Simulation summary

Compound & Symmetry & Case & Functional & Maximum first-shell V–neighbour separation r_max [Å] & ΔV/V [%] \\
\hline
VTa3O10 & #6 & at 20 GPa & r2SCAN & 1.705 & -7.937 \\